Relaxed structures from a DFT study of As at the Σ5 (210)[001] symmetric tilt grain boundary in bcc Mo

They can include metastable forms and reference structures, such as a clean host or a free molecule. Learned potentials proposed many of the starting structures, and made any amorphous part.

A periodic cell (AsMo145), relaxed in r2SCAN with the first 21 atoms held:
146
Lattice="12.6031 0 0 0 7.0453 0 0 0 26.1918" pbc="T T T"
Mo 9.452 1.679 0
Mo 4.401 1.765 0.131
Mo 6.965 1.769 0.29
Mo 2.405 4.184 1.033
Mo 5.536 4.225 1.046
Mo 8.645 4.182 1.039
Mo 11.814 4.15 1.012
Mo 0.781 6.439 1.406
Mo 10.29 6.401 1.434
Mo 7.126 6.347 1.508
Mo 3.927 6.376 1.476
Mo 11.779 6.347 24.684
Mo 2.375 6.376 24.716
Mo 5.52 6.439 24.786
Mo 8.614 6.401 24.758
Mo 0.765 4.225 25.146
Mo 3.897 4.184 25.158
Mo 7.091 4.15 25.18
Mo 10.26 4.182 25.152
Mo 11.94 1.769 25.902
Mo 1.901 1.765 26.061
Mo 11.818 1.409 2.279
Mo 2.428 1.396 2.368
Mo 5.532 1.375 2.482
Mo 8.664 1.381 2.453
Mo 0.812 3.507 3.026
Mo 10.243 3.511 3.044
Mo 3.976 3.519 3.069
Mo 7.096 3.512 3.09
Mo 2.379 5.643 3.701
Mo 5.53 5.638 3.744
Mo 8.683 5.636 3.728
Mo 11.835 5.647 3.668
Mo 0.801 0.666 4.405
Mo 3.948 0.671 4.449
Mo 10.266 0.667 4.428
Mo 7.107 0.674 4.47
Mo 2.375 2.801 5.138
Mo 11.83 2.801 5.115
Mo 5.528 2.813 5.196
Mo 8.68 2.806 5.178
Mo 0.802 4.899 5.815
Mo 3.953 4.913 5.849
Mo 10.256 4.906 5.83
Mo 7.105 4.917 5.865
Mo 2.375 7.006 6.539
Mo 11.829 7.008 6.518
Mo 5.529 7.015 6.585
Mo 8.681 7.012 6.572
Mo 0.8 2.054 7.239
Mo 3.95 2.069 7.268
Mo 7.102 2.08 7.286
Mo 10.254 2.066 7.254
Mo 2.381 4.161 7.921
Mo 11.824 4.159 7.906
Mo 5.531 4.179 7.982
Mo 8.679 4.176 7.967
Mo 0.798 6.293 8.626
Mo 3.961 6.314 8.676
Mo 7.103 6.321 8.7
Mo 10.241 6.313 8.657
Mo 2.371 1.301 9.394
Mo 5.528 1.345 9.43
Mo 8.672 1.345 9.417
Mo 11.825 1.302 9.383
Mo 0.794 3.416 9.995
Mo 3.936 3.465 10.034
Mo 10.262 3.461 10.02
Mo 7.101 3.499 10.056
Mo 2.341 5.58 10.64
Mo 11.85 5.582 10.623
Mo 5.497 5.597 10.8
Mo 8.733 5.601 10.765
Mo 3.972 0.633 11.682
Mo 7.086 0.606 11.692
Mo 10.213 0.643 11.667
Mo 0.787 0.597 11.782
Mo 2.357 2.765 12.036
Mo 11.827 2.755 12.033
Mo 5.499 2.884 12.072
Mo 8.692 2.885 12.065
As 0.766 4.904 12.579
Mo 3.2 5.413 13.124
Mo 10.902 5.379 13.082
Mo 5.715 5.309 13.341
Mo 8.373 5.313 13.293
Mo 3.965 2.937 14.132
Mo 7.079 2.859 14.135
Mo 10.194 2.933 14.131
Mo 0.781 2.911 14.162
Mo 5.485 0.729 14.585
Mo 8.667 0.72 14.572
Mo 2.358 0.758 14.598
Mo 11.792 0.753 14.588
Mo 0.77 5.74 15.215
Mo 3.951 5.712 15.535
Mo 10.194 5.707 15.507
Mo 7.077 5.705 15.579
Mo 2.361 3.606 16.133
Mo 11.79 3.603 16.127
Mo 5.517 3.568 16.178
Mo 8.629 3.567 16.17
Mo 0.772 1.433 16.773
Mo 3.921 1.446 16.816
Mo 7.072 1.438 16.84
Mo 10.227 1.441 16.804
Mo 2.329 6.408 17.502
Mo 11.82 6.405 17.49
Mo 5.501 6.396 17.563
Mo 8.649 6.397 17.553
Mo 0.774 4.284 18.181
Mo 10.222 4.264 18.243
Mo 3.926 4.265 18.26
Mo 7.073 4.25 18.298
Mo 8.645 2.146 18.947
Mo 2.348 2.159 18.913
Mo 11.799 2.156 18.906
Mo 5.496 2.146 18.956
Mo 0.775 0.042 19.604
Mo 10.224 0.041 19.633
Mo 3.921 0.043 19.651
Mo 7.07 0.034 19.685
Mo 2.347 4.981 20.339
Mo 11.803 4.98 20.325
Mo 5.496 4.969 20.381
Mo 8.65 4.97 20.369
Mo 0.77 2.873 20.986
Mo 3.919 2.864 21.048
Mo 10.221 2.864 21.021
Mo 7.069 2.859 21.081
Mo 2.35 0.726 21.741
Mo 11.798 0.724 21.724
Mo 5.497 0.72 21.788
Mo 8.636 0.718 21.771
Mo 0.773 5.679 22.448
Mo 3.921 5.686 22.49
Mo 7.069 5.687 22.531
Mo 10.222 5.679 22.469
Mo 8.664 3.547 23.146
Mo 11.814 3.549 23.099
Mo 2.327 3.557 23.116
Mo 5.489 3.545 23.16
Mo 0.767 1.404 23.705
Mo 10.242 1.41 23.738
Mo 3.869 1.421 23.819
Mo 7.079 1.433 23.916

A periodic cell (AsMo145), relaxed in r2SCAN with the first 21 atoms held:
146
Lattice="12.6031 0 0 0 7.0453 0 0 0 26.1918" pbc="T T T"
Mo 9.452 1.679 0
Mo 4.401 1.765 0.131
Mo 6.965 1.769 0.29
Mo 2.405 4.184 1.033
Mo 5.536 4.225 1.046
Mo 8.645 4.182 1.039
Mo 11.814 4.15 1.012
Mo 0.781 6.439 1.406
Mo 10.29 6.401 1.434
Mo 7.126 6.347 1.508
Mo 3.927 6.376 1.476
Mo 11.779 6.347 24.684
Mo 2.375 6.376 24.716
Mo 5.52 6.439 24.786
Mo 8.614 6.401 24.758
Mo 0.765 4.225 25.146
Mo 3.897 4.184 25.158
Mo 7.091 4.15 25.18
Mo 10.26 4.182 25.152
Mo 11.94 1.769 25.902
Mo 1.901 1.765 26.061
Mo 11.819 1.407 2.278
Mo 2.424 1.396 2.371
Mo 5.528 1.374 2.482
Mo 8.662 1.379 2.451
Mo 0.812 3.51 3.031
Mo 10.242 3.506 3.039
Mo 3.973 3.519 3.071
Mo 7.093 3.51 3.087
Mo 2.376 5.646 3.707
Mo 5.524 5.635 3.745
Mo 8.681 5.63 3.723
Mo 11.835 5.645 3.668
Mo 0.8 0.668 4.412
Mo 10.266 0.66 4.423
Mo 3.943 0.674 4.455
Mo 7.103 0.668 4.464
Mo 11.829 2.798 5.115
Mo 2.373 2.806 5.15
Mo 5.521 2.81 5.196
Mo 8.678 2.799 5.166
Mo 0.802 4.903 5.824
Mo 10.256 4.896 5.824
Mo 3.945 4.915 5.854
Mo 7.098 4.911 5.86
Mo 11.833 7.005 6.52
Mo 2.371 7.011 6.557
Mo 5.513 7.013 6.584
Mo 8.678 7.004 6.555
Mo 10.254 2.049 7.247
Mo 0.798 2.064 7.247
Mo 3.94 2.079 7.279
Mo 7.094 2.066 7.274
Mo 8.669 4.158 7.932
Mo 11.833 4.157 7.907
Mo 2.372 4.174 7.957
Mo 5.518 4.176 7.981
Mo 10.248 6.291 8.633
Mo 0.805 6.308 8.654
Mo 3.942 6.317 8.694
Mo 7.081 6.313 8.68
Mo 2.37 1.341 9.409
Mo 5.511 1.342 9.429
Mo 8.67 1.299 9.403
Mo 11.823 1.3 9.383
Mo 10.245 3.412 9.999
Mo 0.778 3.458 10.016
Mo 7.102 3.463 10.038
Mo 3.936 3.495 10.052
Mo 8.699 5.578 10.64
Mo 11.795 5.578 10.627
Mo 2.317 5.597 10.769
Mo 5.556 5.596 10.792
Mo 0.819 0.639 11.663
Mo 3.942 0.602 11.687
Mo 7.06 0.633 11.687
Mo 10.241 0.589 11.8
Mo 8.678 2.756 12.04
Mo 11.81 2.755 12.035
Mo 2.34 2.884 12.062
Mo 5.532 2.881 12.07
As 10.256 4.898 12.579
Mo 0.107 5.399 13.09
Mo 7.81 5.39 13.116
Mo 2.628 5.309 13.302
Mo 5.289 5.307 13.328
Mo 0.823 2.933 14.126
Mo 3.938 2.857 14.133
Mo 7.05 2.929 14.135
Mo 10.237 2.908 14.165
Mo 2.343 0.719 14.567
Mo 5.528 0.723 14.581
Mo 8.653 0.754 14.601
Mo 11.821 0.752 14.589
Mo 10.238 5.735 15.218
Mo 0.815 5.706 15.511
Mo 7.061 5.707 15.529
Mo 3.938 5.703 15.576
Mo 8.646 3.601 16.137
Mo 11.819 3.601 16.128
Mo 2.377 3.566 16.165
Mo 5.49 3.564 16.177
Mo 0.776 1.442 16.797
Mo 3.934 1.435 16.834
Mo 7.086 1.44 16.82
Mo 10.229 1.429 16.78
Mo 2.358 6.396 17.546
Mo 8.677 6.403 17.507
Mo 11.786 6.405 17.491
Mo 5.51 6.394 17.561
Mo 0.782 4.263 18.237
Mo 10.231 4.281 18.187
Mo 3.937 4.249 18.288
Mo 7.083 4.261 18.267
Mo 2.356 2.145 18.938
Mo 8.653 2.155 18.922
Mo 11.8 2.155 18.905
Mo 5.51 2.144 18.955
Mo 0.772 0.04 19.623
Mo 10.221 0.038 19.613
Mo 3.937 0.033 19.668
Mo 7.086 0.04 19.667
Mo 8.655 4.975 20.35
Mo 11.798 4.979 20.325
Mo 2.353 4.973 20.357
Mo 5.511 4.967 20.38
Mo 0.772 2.865 21.005
Mo 10.222 2.87 21.003
Mo 3.929 2.858 21.058
Mo 7.078 2.861 21.07
Mo 11.797 0.723 21.724
Mo 2.357 0.718 21.753
Mo 5.505 0.719 21.787
Mo 8.643 0.722 21.758
Mo 0.773 5.675 22.453
Mo 3.931 5.681 22.5
Mo 7.078 5.69 22.52
Mo 10.223 5.68 22.463
Mo 11.812 3.548 23.098
Mo 2.329 3.55 23.125
Mo 8.668 3.551 23.137
Mo 5.497 3.545 23.16
Mo 0.768 1.401 23.709
Mo 10.241 1.411 23.735
Mo 3.874 1.419 23.822
Mo 7.089 1.433 23.913

A periodic cell (AsMo145), relaxed in r2SCAN with the first 21 atoms held:
146
Lattice="12.6031 0 0 0 7.0453 0 0 0 26.1918" pbc="T T T"
Mo 9.452 1.679 0
Mo 4.401 1.765 0.131
Mo 6.965 1.769 0.29
Mo 2.405 4.184 1.033
Mo 5.536 4.225 1.046
Mo 8.645 4.182 1.039
Mo 11.814 4.15 1.012
Mo 0.781 6.439 1.406
Mo 10.29 6.401 1.434
Mo 7.126 6.347 1.508
Mo 3.927 6.376 1.476
Mo 11.779 6.347 24.684
Mo 2.375 6.376 24.716
Mo 5.52 6.439 24.786
Mo 8.614 6.401 24.758
Mo 0.765 4.225 25.146
Mo 3.897 4.184 25.158
Mo 7.091 4.15 25.18
Mo 10.26 4.182 25.152
Mo 11.94 1.769 25.902
Mo 1.901 1.765 26.061
Mo 11.827 1.433 2.278
Mo 2.429 1.424 2.375
Mo 5.531 1.402 2.484
Mo 8.665 1.407 2.451
Mo 10.249 3.545 3.044
Mo 0.817 3.551 3.043
Mo 7.095 3.544 3.086
Mo 3.974 3.556 3.077
Mo 2.378 5.689 3.708
Mo 5.527 5.676 3.74
Mo 8.689 5.673 3.712
Mo 11.843 5.69 3.671
Mo 0.807 0.724 4.417
Mo 10.273 0.715 4.42
Mo 3.945 0.725 4.453
Mo 7.108 0.717 4.456
Mo 11.839 2.861 5.121
Mo 2.377 2.87 5.163
Mo 5.525 2.867 5.189
Mo 8.687 2.859 5.159
Mo 0.81 4.973 5.832
Mo 7.104 4.973 5.847
Mo 10.268 4.968 5.82
Mo 3.947 4.979 5.856
Mo 8.691 0.032 6.54
Mo 11.847 0.041 6.523
Mo 2.374 0.039 6.563
Mo 5.518 0.041 6.569
Mo 10.266 2.144 7.243
Mo 7.105 2.145 7.261
Mo 0.806 2.155 7.261
Mo 3.947 2.156 7.281
Mo 8.688 4.249 7.915
Mo 11.838 4.26 7.921
Mo 2.38 4.28 7.993
Mo 5.531 4.264 7.958
Mo 10.26 6.395 8.635
Mo 0.825 6.403 8.675
Mo 3.933 6.404 8.698
Mo 7.105 6.397 8.654
Mo 2.376 1.428 9.403
Mo 5.522 1.44 9.396
Mo 8.682 1.436 9.367
Mo 11.838 1.442 9.371
Mo 0.79 3.6 10.048
Mo 7.122 3.566 10.033
Mo 10.238 3.566 10.017
Mo 3.961 3.599 10.061
Mo 8.683 5.703 10.622
Mo 11.814 5.708 10.649
Mo 5.565 5.705 10.696
Mo 2.385 5.734 10.964
Mo 3.963 0.749 11.601
Mo 7.085 0.716 11.633
Mo 10.275 0.727 11.614
Mo 0.795 0.759 11.582
Mo 2.372 2.905 12.023
Mo 5.559 2.93 12.064
Mo 8.678 2.857 12.062
Mo 11.79 2.937 12.061
Mo 10.062 5.309 12.847
Mo 7.405 5.309 12.917
Mo 4.876 5.382 13.124
Mo 12.572 5.421 13.056
As 2.398 4.904 13.602
Mo 0.794 2.768 14.149
Mo 7.055 2.887 14.135
Mo 10.246 2.886 14.121
Mo 3.929 2.756 14.155
Mo 2.358 0.593 14.399
Mo 5.538 0.646 14.534
Mo 8.668 0.606 14.51
Mo 11.778 0.635 14.501
Mo 7.02 5.604 15.439
Mo 10.246 5.596 15.39
Mo 0.808 5.582 15.539
Mo 3.905 5.583 15.57
Mo 8.642 3.495 16.148
Mo 2.353 3.418 16.186
Mo 5.488 3.461 16.178
Mo 11.808 3.469 16.15
Mo 0.77 1.304 16.78
Mo 3.929 1.306 16.804
Mo 7.078 1.344 16.794
Mo 10.216 1.343 16.764
Mo 2.35 6.297 17.549
Mo 5.515 6.311 17.542
Mo 8.647 6.318 17.507
Mo 11.785 6.317 17.508
Mo 0.764 4.162 18.249
Mo 7.077 4.176 18.248
Mo 10.218 4.179 18.217
Mo 3.935 4.16 18.278
Mo 2.351 2.054 18.935
Mo 5.504 2.066 18.947
Mo 8.643 2.079 18.923
Mo 11.791 2.07 18.916
Mo 0.769 7.008 19.626
Mo 10.209 7.014 19.614
Mo 3.933 7.007 19.656
Mo 7.076 7.014 19.654
Mo 11.793 4.913 20.33
Mo 2.351 4.904 20.353
Mo 5.505 4.905 20.371
Mo 8.645 4.912 20.351
Mo 0.768 2.803 21.008
Mo 10.215 2.809 21.013
Mo 3.923 2.8 21.057
Mo 7.071 2.807 21.064
Mo 11.793 0.67 21.727
Mo 2.354 0.665 21.752
Mo 5.502 0.67 21.781
Mo 8.637 0.672 21.755
Mo 0.77 5.631 22.453
Mo 3.925 5.641 22.493
Mo 10.217 5.638 22.462
Mo 7.071 5.652 22.516
Mo 2.329 3.514 23.129
Mo 8.663 3.515 23.142
Mo 11.81 3.51 23.104
Mo 5.493 3.511 23.161
Mo 0.767 1.371 23.712
Mo 10.236 1.383 23.739
Mo 3.874 1.392 23.824
Mo 7.081 1.411 23.912

A periodic cell (AsMo145), relaxed in r2SCAN with the first 21 atoms held:
146
Lattice="12.6031 0 0 0 7.0453 0 0 0 26.1918" pbc="T T T"
Mo 9.452 1.679 0
Mo 4.401 1.765 0.131
Mo 6.965 1.769 0.29
Mo 2.405 4.184 1.033
Mo 5.536 4.225 1.046
Mo 8.645 4.182 1.039
Mo 11.814 4.15 1.012
Mo 0.781 6.439 1.406
Mo 10.29 6.401 1.434
Mo 7.126 6.347 1.508
Mo 3.927 6.376 1.476
Mo 11.779 6.347 24.684
Mo 2.375 6.376 24.716
Mo 5.52 6.439 24.786
Mo 8.614 6.401 24.758
Mo 0.765 4.225 25.146
Mo 3.897 4.184 25.158
Mo 7.091 4.15 25.18
Mo 10.26 4.182 25.152
Mo 11.94 1.769 25.902
Mo 1.901 1.765 26.061
Mo 11.819 1.417 2.278
Mo 2.431 1.409 2.372
Mo 5.533 1.388 2.487
Mo 8.663 1.394 2.456
Mo 0.817 3.525 3.026
Mo 10.243 3.526 3.04
Mo 3.979 3.537 3.072
Mo 7.098 3.529 3.093
Mo 2.385 5.665 3.702
Mo 8.686 5.655 3.727
Mo 11.839 5.666 3.669
Mo 5.534 5.657 3.751
Mo 0.806 0.696 4.403
Mo 10.27 0.691 4.423
Mo 3.953 0.697 4.453
Mo 7.108 0.695 4.472
Mo 2.383 2.835 5.144
Mo 11.835 2.831 5.111
Mo 5.532 2.837 5.205
Mo 8.682 2.834 5.178
Mo 0.808 4.937 5.809
Mo 10.261 4.934 5.819
Mo 3.96 4.943 5.854
Mo 7.109 4.944 5.871
Mo 2.386 0.002 6.542
Mo 11.835 0.004 6.513
Mo 5.534 0.009 6.607
Mo 8.684 7.045 6.568
Mo 0.806 2.107 7.233
Mo 10.261 2.104 7.248
Mo 3.957 2.109 7.272
Mo 7.107 2.109 7.286
Mo 2.383 4.217 7.926
Mo 11.836 4.215 7.898
Mo 5.537 4.218 7.995
Mo 8.688 4.218 7.959
Mo 0.81 6.354 8.633
Mo 10.255 6.35 8.648
Mo 3.97 6.354 8.682
Mo 7.106 6.354 8.704
Mo 2.381 1.395 9.379
Mo 8.687 1.387 9.4
Mo 11.834 1.4 9.359
Mo 5.538 1.374 9.474
Mo 0.79 3.522 10.004
Mo 3.933 3.512 10.031
Mo 10.281 3.516 10.021
Mo 7.126 3.515 10.051
Mo 11.832 5.67 10.613
Mo 8.723 5.638 10.727
Mo 2.37 5.651 10.652
Mo 5.526 5.612 10.863
Mo 0.835 0.714 11.606
Mo 10.218 0.68 11.628
Mo 4.005 0.599 11.695
Mo 7.065 0.581 11.735
As 5.512 2.759 12.023
Mo 11.835 2.841 12.049
Mo 2.326 2.887 12.056
Mo 8.737 2.873 12.057
Mo 0.636 5.299 12.812
Mo 10.693 5.307 12.966
Mo 3.103 5.414 13.126
Mo 8.197 5.283 13.23
Mo 5.612 5.136 13.39
Mo 3.948 2.814 14.133
Mo 7.061 2.778 14.13
Mo 0.784 2.905 14.108
Mo 10.197 2.878 14.128
Mo 11.822 0.615 14.506
Mo 2.315 0.652 14.506
Mo 5.474 0.649 14.612
Mo 8.673 0.676 14.555
Mo 0.773 5.627 15.385
Mo 3.949 5.63 15.547
Mo 7.046 5.649 15.548
Mo 10.165 5.64 15.47
Mo 2.359 3.512 16.128
Mo 11.783 3.523 16.124
Mo 5.499 3.485 16.168
Mo 8.614 3.505 16.154
Mo 0.759 1.383 16.759
Mo 3.911 1.379 16.817
Mo 7.069 1.381 16.833
Mo 10.217 1.385 16.788
Mo 8.644 6.347 17.536
Mo 2.331 6.353 17.513
Mo 11.792 6.35 17.499
Mo 5.492 6.341 17.555
Mo 0.761 4.215 18.21
Mo 10.217 4.213 18.236
Mo 3.915 4.207 18.261
Mo 7.065 4.205 18.279
Mo 2.338 2.11 18.916
Mo 8.639 2.104 18.937
Mo 11.789 2.11 18.906
Mo 5.49 2.099 18.953
Mo 0.765 0 19.605
Mo 10.213 7.044 19.626
Mo 3.916 7.043 19.656
Mo 7.066 7.042 19.679
Mo 2.341 4.941 20.342
Mo 11.794 4.939 20.323
Mo 5.494 4.932 20.377
Mo 8.643 4.934 20.362
Mo 0.765 2.834 20.995
Mo 3.915 2.83 21.049
Mo 10.215 2.831 21.019
Mo 7.064 2.829 21.078
Mo 2.347 0.695 21.742
Mo 11.793 0.694 21.721
Mo 5.494 0.692 21.785
Mo 8.633 0.69 21.766
Mo 0.767 5.655 22.448
Mo 3.918 5.662 22.492
Mo 7.065 5.667 22.53
Mo 10.216 5.657 22.467
Mo 2.325 3.535 23.12
Mo 8.66 3.528 23.146
Mo 11.809 3.529 23.099
Mo 5.486 3.524 23.163
Mo 0.765 1.387 23.708
Mo 10.236 1.396 23.74
Mo 3.866 1.406 23.82
Mo 7.077 1.421 23.917

A periodic cell (AsMo145), relaxed in r2SCAN with the first 21 atoms held:
146
Lattice="12.6031 0 0 0 7.0453 0 0 0 26.1918" pbc="T T T"
Mo 9.452 1.679 0
Mo 4.401 1.765 0.131
Mo 6.965 1.769 0.29
Mo 2.405 4.184 1.033
Mo 5.536 4.225 1.046
Mo 8.645 4.182 1.039
Mo 11.814 4.15 1.012
Mo 0.781 6.439 1.406
Mo 10.29 6.401 1.434
Mo 7.126 6.347 1.508
Mo 3.927 6.376 1.476
Mo 11.779 6.347 24.684
Mo 2.375 6.376 24.716
Mo 5.52 6.439 24.786
Mo 8.614 6.401 24.758
Mo 0.765 4.225 25.146
Mo 3.897 4.184 25.158
Mo 7.091 4.15 25.18
Mo 10.26 4.182 25.152
Mo 11.94 1.769 25.902
Mo 1.901 1.765 26.061
Mo 11.809 1.424 2.284
Mo 2.423 1.408 2.368
Mo 5.532 1.391 2.486
Mo 8.659 1.397 2.457
Mo 0.806 3.527 3.026
Mo 10.238 3.533 3.05
Mo 3.974 3.536 3.065
Mo 7.093 3.533 3.094
Mo 2.371 5.666 3.7
Mo 5.526 5.659 3.743
Mo 8.678 5.66 3.735
Mo 11.827 5.671 3.668
Mo 0.793 0.699 4.404
Mo 3.942 0.7 4.444
Mo 10.257 0.696 4.431
Mo 7.102 0.699 4.473
Mo 2.368 2.836 5.133
Mo 11.819 2.839 5.121
Mo 5.522 2.843 5.199
Mo 8.672 2.835 5.185
Mo 0.791 4.941 5.807
Mo 3.945 4.947 5.838
Mo 10.244 4.943 5.837
Mo 7.098 4.947 5.873
Mo 2.364 0.009 6.532
Mo 11.812 0.007 6.519
Mo 5.522 0.006 6.583
Mo 8.672 0.012 6.595
Mo 0.788 2.112 7.232
Mo 3.938 2.115 7.262
Mo 7.093 2.115 7.292
Mo 10.242 2.112 7.258
Mo 2.362 4.221 7.912
Mo 11.816 4.222 7.912
Mo 5.517 4.225 7.977
Mo 8.666 4.223 7.979
Mo 0.781 6.358 8.631
Mo 3.945 6.36 8.664
Mo 7.091 6.357 8.705
Mo 10.227 6.359 8.666
Mo 2.356 1.406 9.37
Mo 5.508 1.394 9.417
Mo 11.812 1.4 9.364
Mo 8.657 1.388 9.455
Mo 0.788 3.528 10.004
Mo 3.906 3.524 10.034
Mo 10.258 3.516 10.016
Mo 7.071 3.527 10.068
Mo 2.352 5.673 10.621
Mo 11.816 5.659 10.639
Mo 5.474 5.64 10.761
Mo 8.703 5.629 10.814
Mo 0.754 0.722 11.604
Mo 3.969 0.676 11.643
Mo 7.099 0.585 11.725
Mo 10.187 0.618 11.667
As 8.677 2.748 12.021
Mo 2.338 2.854 12.053
Mo 5.439 2.884 12.066
Mo 11.84 2.885 12.053
Mo 0.858 5.296 12.804
Mo 3.384 5.338 13.009
Mo 10.982 5.432 13.097
Mo 8.462 5.137 13.333
Mo 5.87 5.274 13.29
Mo 7.096 2.775 14.127
Mo 10.214 2.823 14.128
Mo 0.783 2.911 14.106
Mo 3.964 2.879 14.132
Mo 2.328 0.625 14.515
Mo 11.84 0.638 14.488
Mo 8.693 0.635 14.582
Mo 5.484 0.689 14.568
Mo 0.793 5.622 15.374
Mo 3.984 5.646 15.5
Mo 10.201 5.618 15.529
Mo 7.112 5.652 15.549
Mo 2.373 3.523 16.131
Mo 11.797 3.509 16.12
Mo 5.537 3.509 16.162
Mo 8.647 3.483 16.156
Mo 0.79 1.379 16.755
Mo 3.934 1.388 16.802
Mo 7.08 1.381 16.83
Mo 10.241 1.374 16.801
Mo 5.508 6.346 17.545
Mo 8.659 6.342 17.544
Mo 2.36 6.352 17.509
Mo 11.82 6.352 17.502
Mo 0.791 4.215 18.206
Mo 10.237 4.205 18.242
Mo 3.936 4.213 18.253
Mo 7.085 4.205 18.279
Mo 2.359 2.112 18.913
Mo 5.506 2.103 18.945
Mo 8.655 2.098 18.942
Mo 11.809 2.108 18.908
Mo 0.785 0 19.603
Mo 3.933 0 19.645
Mo 10.231 7.04 19.634
Mo 7.079 7.042 19.677
Mo 2.358 4.94 20.336
Mo 11.811 4.939 20.328
Mo 5.506 4.933 20.372
Mo 8.656 4.933 20.365
Mo 0.779 2.834 20.993
Mo 3.928 2.83 21.047
Mo 10.229 2.829 21.021
Mo 7.076 2.83 21.076
Mo 2.357 0.695 21.738
Mo 11.804 0.692 21.725
Mo 5.503 0.693 21.783
Mo 8.642 0.689 21.768
Mo 0.778 5.655 22.448
Mo 3.927 5.665 22.488
Mo 7.074 5.667 22.528
Mo 10.226 5.654 22.469
Mo 2.332 3.537 23.117
Mo 8.666 3.526 23.148
Mo 11.816 3.526 23.101
Mo 5.492 3.528 23.159
Mo 0.772 1.387 23.709
Mo 10.244 1.394 23.739
Mo 3.875 1.409 23.82
Mo 7.083 1.421 23.916

A periodic cell (AsMo145), relaxed in r2SCAN with the first 21 atoms held:
146
Lattice="12.6031 0 0 0 7.0453 0 0 0 26.1918" pbc="T T T"
Mo 9.452 1.679 0
Mo 4.401 1.765 0.131
Mo 6.965 1.769 0.29
Mo 2.405 4.184 1.033
Mo 5.536 4.225 1.046
Mo 8.645 4.182 1.039
Mo 11.814 4.15 1.012
Mo 0.781 6.439 1.406
Mo 10.29 6.401 1.434
Mo 7.126 6.347 1.508
Mo 3.927 6.376 1.476
Mo 11.779 6.347 24.684
Mo 2.375 6.376 24.716
Mo 5.52 6.439 24.786
Mo 8.614 6.401 24.758
Mo 0.765 4.225 25.146
Mo 3.897 4.184 25.158
Mo 7.091 4.15 25.18
Mo 10.26 4.182 25.152
Mo 11.94 1.769 25.902
Mo 1.901 1.765 26.061
Mo 11.825 1.423 2.281
Mo 2.429 1.413 2.375
Mo 5.53 1.39 2.486
Mo 8.664 1.394 2.45
Mo 0.817 3.533 3.038
Mo 10.248 3.528 3.039
Mo 3.976 3.539 3.077
Mo 7.095 3.53 3.083
Mo 2.382 5.671 3.713
Mo 5.529 5.659 3.744
Mo 8.689 5.657 3.721
Mo 11.844 5.671 3.67
Mo 0.809 0.7 4.415
Mo 10.275 0.694 4.42
Mo 3.947 0.701 4.458
Mo 7.109 0.698 4.459
Mo 11.84 2.836 5.121
Mo 2.38 2.838 5.159
Mo 5.526 2.843 5.197
Mo 8.687 2.836 5.16
Mo 0.812 4.941 5.829
Mo 7.106 4.946 5.849
Mo 10.266 4.941 5.816
Mo 3.951 4.948 5.862
Mo 8.688 0.007 6.548
Mo 11.849 0.005 6.522
Mo 2.381 0.012 6.579
Mo 5.52 0.006 6.581
Mo 10.265 2.111 7.239
Mo 0.81 2.111 7.251
Mo 3.951 2.116 7.283
Mo 7.107 2.112 7.268
Mo 8.688 4.221 7.923
Mo 11.841 4.219 7.913
Mo 2.384 4.223 7.97
Mo 5.531 4.224 7.974
Mo 10.265 6.358 8.637
Mo 0.819 6.357 8.66
Mo 3.952 6.357 8.7
Mo 7.099 6.359 8.668
Mo 2.385 1.384 9.449
Mo 5.532 1.393 9.414
Mo 8.685 1.407 9.376
Mo 11.837 1.399 9.366
Mo 0.783 3.516 10.012
Mo 7.131 3.525 10.036
Mo 10.25 3.529 10.008
Mo 3.968 3.522 10.056
Mo 8.688 5.676 10.627
Mo 11.83 5.658 10.639
Mo 2.351 5.626 10.823
Mo 5.569 5.641 10.755
Mo 7.064 0.678 11.644
Mo 10.287 0.721 11.608
Mo 0.851 0.618 11.666
Mo 3.928 0.585 11.726
As 2.358 2.755 12.017
Mo 8.693 2.849 12.055
Mo 5.589 2.882 12.063
Mo 11.791 2.889 12.054
Mo 10.158 5.299 12.805
Mo 7.623 5.321 13.007
Mo 0.029 5.44 13.099
Mo 2.539 5.143 13.346
Mo 5.132 5.282 13.274
Mo 0.805 2.832 14.125
Mo 3.922 2.781 14.124
Mo 7.052 2.879 14.135
Mo 10.234 2.912 14.108
Mo 8.685 0.626 14.519
Mo 11.776 0.648 14.492
Mo 2.323 0.645 14.581
Mo 5.529 0.688 14.569
Mo 10.22 5.626 15.377
Mo 0.808 5.627 15.53
Mo 7.028 5.647 15.495
Mo 3.904 5.655 15.546
Mo 8.635 3.522 16.138
Mo 11.812 3.514 16.12
Mo 2.359 3.488 16.152
Mo 5.473 3.51 16.162
Mo 0.762 1.381 16.794
Mo 3.927 1.385 16.824
Mo 7.074 1.388 16.806
Mo 10.214 1.381 16.761
Mo 2.346 6.346 17.537
Mo 5.502 6.349 17.544
Mo 8.645 6.351 17.517
Mo 11.786 6.356 17.503
Mo 0.766 4.208 18.238
Mo 10.213 4.218 18.214
Mo 3.925 4.209 18.27
Mo 7.073 4.215 18.261
Mo 2.346 2.102 18.933
Mo 5.5 2.107 18.946
Mo 8.642 2.112 18.923
Mo 11.789 2.111 18.906
Mo 0.765 0 19.626
Mo 10.21 0.001 19.612
Mo 7.072 0.002 19.66
Mo 3.928 7.044 19.661
Mo 8.644 4.936 20.349
Mo 11.79 4.942 20.328
Mo 2.348 4.94 20.353
Mo 5.502 4.935 20.372
Mo 0.764 2.833 21.005
Mo 10.214 2.834 21.01
Mo 3.921 2.831 21.055
Mo 7.07 2.832 21.068
Mo 2.352 0.694 21.749
Mo 11.791 0.695 21.725
Mo 5.501 0.695 21.782
Mo 8.637 0.694 21.755
Mo 0.77 5.653 22.454
Mo 3.925 5.662 22.498
Mo 7.07 5.672 22.519
Mo 10.217 5.658 22.462
Mo 2.327 3.532 23.127
Mo 8.662 3.533 23.138
Mo 11.809 3.528 23.1
Mo 5.492 3.528 23.159
Mo 0.765 1.386 23.71
Mo 10.236 1.396 23.736
Mo 3.873 1.406 23.823
Mo 7.08 1.424 23.915
